* Mg₃CdZn₂Se₆ in #156: PBEsol B_0 53 GPa